Simulation summary

Within PET-OMat-S (machine-learned potential), GaAl4P5 [R3m] is found to have a shear modulus (Hill average) of 48.01 GPa, a Young's modulus (Hill average) of 120.2 GPa, an elastic constant C11 of 153.1 GPa, an elastic constant C12 of 49.61 GPa, an elastic constant C13 of 39.56 GPa and an elastic constant C33 of 162.9 GPa.
Cd3SeTe2 [P3m1] was studied in Stillinger-Weber (force field), where its volume equals 31.8 Å³/atom.